Calculated properties

DFT (PBEsol) gives Hf2MgSi2 [Immm] a ΔE_f of -0.60 eV/atom.
DFT (r2SCAN) gives NaClF [I4/mmm] a computed minimum direct energy gap of 2.530 eV.
DFT (r2SCAN) predicts that BaVS3 [No. 221] has a density ρ of 4.411 g/cc, a mean nearest-neighbour (NN) spacing of 2.571 Å, an a of 4.749 Å and an average nearest-neighbor distance at the 2-coordinate S site of 2.374 Å. Measurements on BaVS3 (hexagonal, P63/mmc) find a density of 4.28 g/cm³ (X-ray diffraction).
SCAN+rVV10 predicts that CrHfF6 [No. 139] (no spin) (remark: doubtful: it includes the strain energy of another functional's geometry) has an energy relative to the FM-initialized state of 2719 meV per Cr atom.
MACE-MPA-0 (machine-learned potential) predicts that Ca3HfCrO7 [No. 107] (remark: without LO-TO splitting) has a highest phonon wavenumber at q = 0 (without LO–TO splitting) of 723 1/cm.
hybrid DFT (HSE06) predicts that CrMn3P4 [No. 6] (remark: doubtful: it includes the strain energy of another functional's geometry) has a ΔE_f of -0.10 eV/atom.
rVV10 gives UPd2Ge2 [No. 139] (remark: not the ground state) an atomic volume of 19.0 Å³ per atom.
LMBJ gives Zn2HgS2Te [I-4m2] a computed VBM–CBM gap of 1.53 eV.
DFT (r2SCAN) predicts that Eu2PBr [No. 166] (+2% uniaxial strain along [11-20], other dimensions held) has a total magnetic moment per atom of 3.50 μB per atom.
B1WC predicts that Rn [No. 229] (at 1.5 GPa) has a computed VBM–CBM gap of 5.72 eV.
Stillinger-Weber (force field) gives ordered Cd0.25Zn0.5Hg0.25Se0.75Te0.25 [No. 9] a polycrystalline shear wave velocity of 2.060 km/s and a Debye characteristic temperature from elastic data of 229.5 K.
B3LYP gives chalcopyrite CdSnP2 [I-42d] a computed minimum direct energy gap of 1.416 eV. When CdSnP2 (I-42d) is measured, the band gap is 1.17 eV (chalcopyrite).
LAK predicts that ordered Sc0.75In0.25N [No. 221] (+2% biaxial strain in the (001) plane) has an atomic volume of 12.4 Å³ per atom.
MACE-MPA-0 (machine-learned potential) predicts that MoGe2 [Pnma] has a bulk modulus of 157 GPa.
DFT (r2SCAN) predicts that Ba2CdPb7 [No. 115] has a density ρ of 8.541 g/cc, a mean nearest-neighbour (NN) spacing of 3.277 Å, an a of 5.061 Å, a unit-cell edge length c of 13.95 Å and an average distance from the Pb site to the atoms in its nearest-neighbour shell of 3.189 Å.
DFT (r2SCAN) gives ordered TiGe0.5Si0.5O4 [No. 82] an a of 4.637 Å, a unit-cell edge length c of 10.25 Å, a density ρ of 4.887 g/cc and a mean nearest-neighbour (NN) spacing of 1.761 Å.